Simulation summary

According to TASK on r2SCAN geometries, Zn2SnO4 (P4122) with Ti on 12.5% of the Sn sites (1.5×10²¹ cm⁻³) (periodic array of neutral dopants, at the undoped r2SCAN lattice, no spin-orbit coupling) (remark: not checked against measurements) has a mean energy of the lowest Ti d level in the conduction band above the valence band edge of 3.86 eV, a lower band edge of the lowest Ti d resonance in the conduction band, referenced to the valence band maximum of 3.67 eV, a top of the lowest Ti d-state band in the conduction band, VBM-referenced of 4.05 eV, an occupation of the lowest conduction-band Ti d level of 0.0 % and a fraction on Ti of the lowest Ti d level in the conduction band of 82 %.